Simulation summary

[DFT-LDA] InGa5As4Sb2 (P3m1), neutral As-on-Ga antisite (site 2 of 5), 36-atom cell, from the pure elements (remark: doubtful: it includes the strain energy of another functional's geometry): formation enthalpy = 1.5 eV
[hybrid DFT (HSE06)] MgTe7Zn6 (R3m, no. 160), V(Te) (q = 0) (site 3 of 7), relative to the pure elements, supercell of 42 atoms (remark: doubtful: it includes the strain energy of another functional's geometry): formation enthalpy = 3.4 eV
[DFT (PBEsol)] CoTi2 (I4/mcm, no. 140), Ti(Co) (q = 0), in the cobalt-rich limit, using a cell of 24 atoms: formation enthalpy = 2.4 eV
[DFT (PBEsol)] Cu7Al (Fm-3m), neutral Cu-on-Al antisite, 32-atom cell, Cu-rich: formation enthalpy = 0.1 eV
[MACE-MPA-0 (machine-learned potential)] C2MoTa (P-6, no. 174), V(Ta) (q = 0) (site 2 of 3), relative to the pure elements, supercell of 36 atoms: formation enthalpy = 5.9 eV
[MACE-MPA-0 (machine-learned potential)] AgPd2Se4 (Fd-3m, no. 227), Ag(Se) (q = 0), relative to the pure elements, supercell of 56 atoms: formation enthalpy = 1.0 eV
[hybrid DFT (HSE06)] Sr2AuAl (R3m), neutral Al-on-Au antisite, 52-atom cell, from the pure elements (remark: doubtful: it includes the strain energy of another functional's geometry): formation enthalpy = 1.0 eV
[optB88-vdW] Ge4Si5Sn (C2, no. 5), Sn(Si) (q = 0) (next to 1 Ge, 2 Si and 1 Sn), relative to the pure elements, supercell of 40 atoms (remark: doubtful: it includes the strain energy of another functional's geometry): formation enthalpy = 0.6 eV
[DFT (PBEsol)] Ga2Ge2La (P-3m1, no. 164), Ge(i) (q = 0), relative to the pure elements, supercell of 30 atoms: formation enthalpy = 0.5 eV
[rMS-RPBEl] HfN6NbZr4 (P3m1, no. 156), V(Zr) (q = 0) (site 2 of 4), relative to the pure elements, supercell of 36 atoms (remark: doubtful: it includes the strain energy of another functional's geometry): formation enthalpy = 2.6 eV
[MACE-MPA-0 (machine-learned potential)] AlGaSe3TeZn (P1, no. 1), V(Se) (q = 0) (site 1 of 3), relative to the pure elements, supercell of 35 atoms: formation enthalpy = 2.9 eV
[DFT (r2SCAN)] Ba8Sr2Ca (P-1), neutral Sr vacancy, 33-atom cell, from the pure elements: formation enthalpy = 1.1 eV